Compound & Symmetry & System & Functional & Remark & Result \\
\hline
gas-phase dissociation RuCp(allyl)(CO)⁻ (rearranged) → RuCp(allyl)⁻ + CO & - & - & ωB97M-V//ωB97X-D3(BJ) & not checked against measurements; far from the other functionals; the ion is at best metastable & dissociation energy at 0 K 1.18 eV \\
Σ3 (112) symmetric tilt grain boundary about the [1$\bar{1}$0] axis in CsCl-type RuAl, with an interstitial B & - & solute coverage 4.59 atoms/nm² & r2SCAN + Landauer transport & this method missed its lab check on pure metals' clean boundaries; may not be converged & specific resistance added to the clean boundary's 0.861 fΩ m²; specific resistance 1.52 fΩ m²; mean electron reflection probability 67.5 %; Landauer conductance per area 0.4449 ×10¹⁵ S/m² \\
W at the hcp Ru Σ7 (21$\bar{3}$0)[0001] symmetric tilt GB & - & 0.61 nm² per solute atom & DFT (r2SCAN) & not checked against measurements; the host has moments that may be an artifact & free-surface segregation energy from a substitutional site in bulk Ru (negative if bound) (solute at its most stable site on either fracture surface) -0.30 eV \\
the reaction CHNH* → CH* + NH* on Ni(111) & - & - & harmonic transition-state theory on r2SCAN+rVV10//rev-vdW-DF2 & the same calculation in rev-vdW-DF2 missed its lab check on barriers & log10 of the forward rate constant in s⁻¹ (200 °C) 4.0; log10 of the forward rate constant in s⁻¹ (300 °C) 5.5; log10 of the forward rate constant in s⁻¹ (400 °C) 6.7; log10 of the backward rate constant in s⁻¹ (300 °C, per site at unit coverages) 2.2 \\
Ni vacancy on Ni/Si-terminated δ-Ni2Si(101) & - & most stable termination, unreconstructed & RPBE + transition-state theory with r2SCAN vibrations & the same calculation in r2SCAN missed its lab check on pure metals' adatoms & log10 of the defect's own diffusion coefficient in cm²/s at 300 °C (along [010]) -8.2; log10 of the surface mass-transport diffusivity δD in cm³/s at 100 °C (along [010], stoichiometric crystal) -24.4; log10 of the surface mass-transport diffusivity δD in cm³/s at 300 °C (along [010], stoichiometric crystal) -19.3; log10 of the surface mass-transport diffusivity δD in cm³/s at 400 °C (along [010], stoichiometric crystal) -17.9 \\
a Si dangling bond (backed by three O) near the interface of SiO2 on Si(001) (model 3) & - & 3.6 Å into the amorphous SiO2 from interface 2, total charge +1, reaction: Si-H + H on an anion → bare Si + H2 & DFT (r2SCAN) & one path at one site in one model; the same calculation in HSE06 missed its lab check & energy of the initial state relative to the neutral dangling bond alone, H2 in the gas and a hole at the valence edge of Si -0.34 eV; energy of the transition state relative to the neutral dangling bond alone, H2 in the gas and a hole at the valence edge of Si 0.30 eV; energy of the final state relative to the neutral dangling bond alone, H2 in the gas and a hole at the valence edge of Si -0.01 eV \\
Dy2O3 & Ia-3 & Cl on O's site & DD-RSH-CAM & - & distance from the Cl atom to its nearest neighbour, Dy (charge +1) 2.53 Å; displacement of the Cl atom from the lattice site (charge +1) 0.36 Å; distance from the Cl atom to its nearest neighbour, Dy (charge 0) 2.53 Å; displacement of the Cl atom from the lattice site (charge 0) 0.38 Å; distance from the Cl atom to its nearest neighbour, Dy (charge -1) 2.53 Å; displacement of the Cl atom from the lattice site (charge -1) 0.37 Å \\
amorphous InGaZnO4 of low density (4.75 g/cm³) & - & O atom (bonded to 1 In and 2 Ga; 3.82 Å from the defect) at an O vacancy holding one H (charge -1; as H on metal; the missing O was bonded to 2 In and 1 Zn; nearest metals Zn at 1.8 Å, In at 2.3 Å, In at 2.3 Å, Ga at 3.2 Å and Ga at 3.7 Å) & DFT (r2SCAN) & such values missed their lab check; a learned potential made the glass; metals trap two of the electrons, and in HSE06 such forms are almost never as stable as charge +1 & quadrupole coupling C_Q of ¹⁷O 5.50 MHz; field-gradient asymmetry η 0.57 \\
HCOOH over chlorinated rutile TiO$_{2}$(110) bearing Cl at 2.6 nm⁻² in terminal and 2.6 nm⁻² in bridging sites & - & non-dissociative adsorption, θ = 0.87 nm⁻² & r2SCAN+rVV10 & not checked against measurements; depends on the slab's thickness & adsorption energy (negative if bound) -1.50 eV \\
clean α-Al$_{2}$O$_{3}$(0001) slab & - & surface Al atom (bonded to 5 O; 1.6 Å below the adsorbate-free surface's top heavy atom; one of 2 alike) beside intact adsorbed MoOCl4, at a coverage of 0.73/nm² & r2SCAN ΔSCF on r2SCAN+rVV10 geometries & its lab check passed, but had no case like this; partly dissociated, with a bond stretched by over 18%; its calibration, in a metal, may not carry over; a bond of the surface opens & core-level Al 2p3/2 binding energy (from the vacuum level of the adsorbate-free surface, calibrated to one measured line) 78.67 eV \\
reaction Mo((CH3)3CNH)(NH3)* → Mo((CH3)3CNH)(NH2)* + H* on Mo/N-terminated β-Mo2N(001) & - & - & harmonic transition-state theory on r2SCAN+rVV10//rev-vdW-DF2 & the same calculation in rev-vdW-DF2 missed its lab check on barriers; the program warned about an electronic state & log10 of the forward rate constant in s⁻¹ (200 °C) 7.7; log10 of the forward rate constant in s⁻¹ (300 °C) 8.5; log10 of the forward rate constant in s⁻¹ (400 °C) 9.1; log10 of the backward rate constant in s⁻¹ (300 °C, per site at unit coverages) -2.7 \\
wurtzite GaN & P63mc & Zn on Ga's site, charge -1, atom: N with 3 Ga at 1.91 to 1.92 Å and 1 Zn at 2.02 Å, 2.0 Å from the defect & HSE06 ΔSCF on r2SCAN geometries & such values missed their lab check & core-level N 1s binding-energy shift (relative to the perfect crystal) -0.90 eV \\
the reaction NH2* → NH* + H* on Al/Ni-terminated NiAl(110) & - & - & rev-vdW-DF2 & - & N-H distance in the transition state (breaking bond) 1.41 Å; magnitude of the transition state's imaginary frequency (rigid slab) 1155 cm-1; net Bader charge on the adsorbate in the transition state -1.14 e; zero-point correction to the forward barrier -0.21 eV \\
isolated V⁰–Ag⁰ atom pair & - & lowest-energy state found, with respect to the isolated atoms & scalar-relativistic CCSD(T) & not checked against measurements & interaction energy (1.3 Å apart) 33.86 eV; interaction energy (1.4 Å apart) 22.04 eV; interaction energy (1.5 Å apart) 14.16 eV; interaction energy (1.6 Å apart) 9.045 eV; interaction energy (2.2 Å apart) -0.761 eV; interaction energy (2.4 Å apart) -1.261 eV \\
gaseous SiH2ClBr & - & name: bromochlorosilane & binary-encounter-Bethe (BEB) theory on Hartree-Fock orbitals with an ωB97M-V threshold & not checked against measurements & peak total electron-impact ionization cross section 10.7 Å²; electron energy at the peak of the ionization cross section 65 eV \\
(101) face of α-cristobalite (SiO$_{2}$) bearing 4.9 single silanols (≡Si–OH) per square nanometre & - & reaction O-Si(OEt)3* + H → O-Si(OEt)2(OCHMe)* + H2 (hydrogen abstraction by a radical; following O-H* + Si(OEt)4 → O-Si(OEt)3* + EtOH; the grafted Si is bonded to one O of the surface), cell area 1.63 nm² & rev-vdW-DF2//r2SCAN+rVV10 & not checked against measurements; no other adsorption site was searched & adsorption energy before reaction (negative if bound) -0.03 eV \\
reaction intermediate along the gas-phase insertion pathway from AlH(CH$_{3}$)$_{2}$ and SiF$_{2}$ to Al(SiHF$_{2}$)(CH$_{3}$)$_{2}$ & - & singlet, both breaking and forming bonds present, off the reaction path & ωB97X-D3(BJ) & - & Al-H distance (bond that the reaction breaks) 1.76 Å; Al-H Mayer bond order (bond that the reaction breaks) 0.42; Al-Si distance (bond that the reaction forms) 2.75 Å; Al-Si Mayer bond order (bond that the reaction forms) 0.23; Si-H distance (bond that the reaction forms) 1.74 Å; Si-H Mayer bond order (bond that the reaction forms) 0.51 \\
aqueous cleavage of the Ge-S bond of Ge(OH)3-SGeH3 (a cluster model of sulfur-passivated germanium) by OH⁻ & - & 3 added explicit waters, c(etchant) = 1 mol/L, along the associative path & r2SCAN-D4/SMD//B3LYP-D4 & this method missed its lab check & Gibbs energy of the reactant complex relative to the separated reactants (25 °C) -19.4 kJ/mol; Gibbs energy of the first transition state relative to the separated reactants (Ge-O forms, 25 °C) 24.4 kJ/mol; Gibbs energy of the intermediate relative to the separated reactants (adduct, 25 °C) -9.7 kJ/mol; Gibbs energy of the second transition state relative to the separated reactants (Ge-S breaks, 25 °C) -1.7 kJ/mol; Gibbs energy of the product complex relative to the separated reactants (25 °C) -27.0 kJ/mol \\
Mo$_{5}$Si$_{3}$ (pentamolybdenum trisilicide) & I4/mcm, #140 & Mo self-interstitial, non-split, open-site interstitial, lowest E$_{f}$ of those found & RPBE + dilute-defect thermodynamics with r2SCAN vibrations & not checked against measurements & log10 of the equilibrium concentration per lattice site at 400 °C (stoichiometric crystal) -39.2; log10 of the equilibrium concentration per lattice site at 400 °C (0.2 at.% excess Mo) -37.2; log10 of the equilibrium concentration per lattice site at 400 °C (0.2 at.% excess Si) -41.6 \\
an adlayer of NH2 on Si-terminated hexagonal MoSi2(10-11) & - & 1.07 nm² cell & RPBE//rev-vdW-DF2 & not checked against measurements; the surface itself rearranges; may be far too high, as forms that rebuild the surface were set aside & mean formation energy per adsorbate (16.9 per nm², against NH3(g) and H2(g)) 0.47 eV \\
the gas-phase reaction WF4 → WF3 + F & - & - & ωB97M-V//PBE0-D3(BJ) & - & bond dissociation enthalpy at 298 K 519.0 kJ/mol; Gibbs energy of reaction at 298 K and 1 bar 475 kJ/mol; Gibbs energy of reaction at 500 K and 1 bar 445 kJ/mol; Gibbs energy of reaction at 700 K and 1 bar 415 kJ/mol \\
pseudomorphic Cu/fcc-Co(100) & - & 2-layer film & r2SCAN+rVV10 & - & work function 4.63 eV; shortest distance from the first layer to substrate Co 2.55 Å; Bader charge per atom of the first layer -0.03 e; magnitude of the top layer's Hirshfeld spin moment per atom 0.00 μB; top layer's d-band centre relative to the Fermi level -2.55 eV \\
F on O's site in amorphous In-Ga-Zn oxide (In:Ga:Zn = 2:3:1) & - & at an O site originally bonded to In at 2.05 Å, In at 2.08 Å, In at 2.11 Å, Fermi level at the conduction band minimum, against ½F2 and ½O2 & DD-PBE0 & a learned potential made the glass; not checked against measurements; one site in one model & formation energy (charge +1) -0.93 eV \\
c-diindium trioxide & - & indium–oxygen divacancy (V$_{In}$–V$_{O}$), charge -1, on the In site with 6 O at 2.13 to 2.23 Å, atom: In with 5 O at 2.10 to 2.14 Å, 2.4 Å from the defect & DFT (r2SCAN) & - & Bader charge of In (ground state) 1.86 e; change in the Bader charge of In (from the perfect crystal) -0.08 e \\